Calculated properties

perovskite SrHfS3 [Pnma], (100) surface, 14.1 Å film; rVV10; electron affinity χ: 4.4 eV